Calculated properties

C in Fd-3m, Ag on C's site, charge +2, spin 1/2, about C3v symmetry, nucleus: C with 4 C at 1.52 to 1.54 Å, 5.45 Å from the atom with the most spin, mean of 3 alike
functional: HSE06 hybrid DFT
smallest-magnitude principal component of the carbon-13 HFC tensor: 4.53 MHz
A(¹³C) principal value (second largest in magnitude): 4.68 MHz
A(¹³C) principal value (largest in magnitude): 7.53 MHz
core spin-polarisation contribution to the ¹³C Fermi contact term: -0.82 MHz

a Si vacancy with added H near the interface of nitrided SiO2 on 4H-SiC(11-20), 2.2 Å into the 4H-SiC from interface 1
functional: TASK
remark: one site in one model; the passivant doesn't stay bonded at the defect; the defect moves or rebonds away from this site; includes a wider rearrangement of the stack; its rebonding leaves an atom further out short of a bond; its depth differs with its charge; the same calculation in HSE06 missed its lab check
Fermi level above the 4H-SiC VBM at which charge states +3 and +2 have equal formation energy: 0.16 eV

monoclinic Ga2O3, lithium–titanium defect pair (Li_Ga–Ti_Ga), ground-state structure at each charge state q
functional: r2SCAN meta-GGA
remark: not checked against measurements
lowest of the three principal elastic dipole components, charge -1, Fermi level pinned to the VBM (positive = lattice dilation): 3.7 eV
P2 (principal elastic dipole components ordered P1 ≤ P2 ≤ P3, positive = expansive), q = -1, EF = E_VBM: 4.4 eV
elastic dipole tensor, max. principal value (q = -1, EF at VBM, > 0 for expansion): 4.6 eV

4H-SiC in P6_3mc, aluminum–aluminum defect pair (Al_Si–Al_Si), 4H polytype, charge 0, spin 1, on the quasi-cubic site of Si and the quasi-cubic site of Si, about Cs symmetry, nucleus: C with 2 Si at 1.83 to 1.84 Å and 2 Al at 1.98 to 1.99 Å, with the most spin
functional: PBEsol on HSE06 geometries
remark: the ground state is unsure; probably depends on the cell's size
carbon-13 contact hyperfine coupling: 6.26 MHz
dipolar part of the ¹³C hyperfine interaction, (A∥ − A_iso)/2: 7.52 MHz
net unpaired spin inside the atomic Voronoi polyhedron: 0.233 electrons

CuInP2S6-type CuInP2Se6 monolayer, fixed-cell homogeneous polarization reversal path at a biaxial strain of +2%
functional: r²SCAN+rVV10
remark: not checked against measurements
uniform polarization reversal barrier: 151.33 meV per 10-atom cell

the fourth transition state in the aqueous cleavage of the Si-O bond of SiF3-OSi(OH)3 (a cluster model of SiO2) by F⁻, 4 further explicit waters, etchant at 1 mol/L, associative path; at this point: H transfer
functional: ωB97M-V/SMD//B3LYP-D4
Wiberg index of the scissile Si–O bond to the leaving group: 0.41
intrinsic atomic orbital (IAO) charge on the Si center: 1.96 e
net atomic charge of the leaving O from IAO population analysis: -0.93 e

2H-WS2 (P63/mmc) with C on 2.08% of the S sites (7.7×10²⁰ cm⁻³), bulk layered crystal, periodic array of neutral dopants, at the undoped r2SCAN+rVV10 lattice, no spin-orbit coupling
functional: TASK on r²SCAN+rVV10 geometries
remark: not checked against measurements
shift of the lowest split CBM level upon doping: 0.030 eV
spectral weight of the lowest level formed by splitting of the conduction band edge Ec: 58 %
doping-induced shift of the second-lowest level of the split conduction band edge: 0.092 eV
spectral weight of the first excited sublevel of the split conduction band minimum (CBM): 23 %
dopant-induced energy shift of the third-lowest level arising from conduction-band-edge splitting: 0.276 eV
spectral weight of the third-lowest split conduction-band-edge level: 10 %

amorphous In-Ga oxide (In:Ga = 1:2), O atom (bonded to 2 In and 1 Ga; 3.15 Å from the defect) at interstitial H (charge -1; as H on metal; nearest metals In at 1.8 Å, In at 2.0 Å, Ga at 2.7 Å, Ga at 2.9 Å and Ga at 3.0 Å)
functional: r2SCAN meta-GGA
remark: not checked against measurements; a learned potential made the glass; usually not the lowest form at this charge; without the cell's charged background, about 0.2 eV higher per unit of positive charge; with the core hole its sign may differ
initial-state O 1s binding energy relative to the average for oxygen in the defect-free film: -0.75 eV
O 1s BE shift (initial state only, same atom, defective minus pristine): -0.14 eV

breaking of the Si-O bond in a cluster model of SiO2, Si(OSiH3)(OH)2-OSiH3, on reaction with H3PO4 in the aqueous phase, no added explicit water, 1 mol L⁻¹ etchant, associative reaction path
functional: r²SCAN-D4/SMD//B3LYP-D4
remark: this method missed its lab check; the change with temperature is unreliable
log10(k_Eyring/s⁻¹) per bond at 80 °C with 1 mol/L etchant: 0.4
log10(k_Eyring/s⁻¹) per bond at 160 °C with 1 mol/L etchant: 0.8

(-111) facet of monoclinic HfO2 with an added HCl loading of 0.8 per nm² on the formerly bare surface, recoil ejection of HfCl from the surface, whole HfCl group kicked away from the surface along its normal, ligands shared with neighbours included, 6 Hf-O and 2 Cl-Hf surface bonds, Hf 1.82 Å below the topmost atom, 1.31 nm² slab cell at 0 K
functional: r2SCAN meta-GGA
mean hafnium-oxygen bond length to the surface before the kick: 2.14 angstrom
mean chlorine-hafnium bond length to the surface before the kick: 2.96 angstrom
initial Hf-Cl bond length within the group: 3.31 angstrom
initial net Bader charge of the group: 1.89 e
Bader charge on the kicked Hf atom before the kick: 2.62 e
average Bader charge on the bonded Hf neighbours prior to recoil: 2.62 e

dimer-reconstructed Si(100)-(2×1) surface with each dimer atom capped by one Cl, etch step (*Si)2SiCl2 + Br(g) → (*Si)SiBrCl2 + *Si• (Br• breaking the Si-Si back bond; once the site has reacted with 1 Cl2), surface unit cell of 1.18 nm²
functional: HSE06-D3(BJ)//r²SCAN+rVV10
remark: this method missed its lab check on barriers; includes the strain of a crowded layer; semilocal DFT tends to lower or remove radicals' barriers; the path was followed in a higher electronic state
intrinsic barrier from the adsorbed state: 0.19 eV
transition-state energy relative to the final state, ETS − EFS: 1.85 eV

β-Si3N4(0001) with surface densities of 6.0 nm⁻² for NH2 and 6.0 nm⁻² for NH, band of the bend of NH bonded to two Si (the highest in wavenumber of 3 such; one mode per cell) at the reacting site after the step N-H* + HfI4 → N-HfI3* + HI, 1.5 nm² supercell
functional: DFT (PBEsol)
remark: not checked against measurements; the product may have lower forms; rough, from few k-points
IIR per cell (in-plane, x + y): 370 km/mol

gas-phase dissociative electron attachment e⁻ + RhCp(OH2) → Rh(OH2) + Cp⁻
functional: CCSD(T)//ωB97X-D3(BJ)
remark: not checked against measurements; a ground state's spin is unsure
thermodynamic threshold (T = 0 K): 1.87 eV

hexagonal La2O3, vacancy–hydrogen defect pair (V_O–H_i), charge -3, spin 1, on the O site with 4 La at a mean 2.39 Å, about C3v symmetry, nucleus: La with 1 H at 2.29 Å and 6 O at 2.39 to 3.01 Å, with the most spin, mean of 3 alike
functional: HSE06 hybrid DFT
remark: not fully relaxed
net unpaired spin inside the atomic Voronoi polyhedron: 0.218 electrons
atomic s spin population ρs (PAW sphere): 0.003 electrons
l = 1 component of the spin population in the atom's PAW sphere: 0.011 electrons
d-orbital spin population in the atom's PAW sphere: 0.078 electrons
f-electron spin density integrated over the atomic PAW sphere: 0.010 electrons

W_Zn point defect close to the interface of amorphous Al2O3 on amorphous InGaZn4O7, a-Al2O3 side of interface 1, d = 0.0 Å
functional: TASK
remark: one site in one model; one charge is only metastable; the same calculation in HSE06 missed its lab check
(+2/+1) charge transition level above the VBM of amorphous InGaZn4O7: 2.64 eV
(+1/0) charge transition level above the VBM of amorphous InGaZn4O7: 2.64 eV

fluorinated monoclinic ZrO2(001), with 7.5 bridging F per nm², after replacing 0.9 O per nm² by 2 F each, removal of one surface atom as ZrF4(g), surface unit cell of 1.07 nm²
functional: rev-vdW-DF2//r²SCAN+rVV10
remark: not checked against measurements; a rebuilt layer, which a real surface needn't reach; an upper bound
E_removal (easiest site found, any ligands from the surface): 4.19 eV